Computed values

Q: What does r²SCAN+rVV10 give for Hf4TiN5 [R-3m, No. 166]?
A: The computed energy gap is 0.00 eV.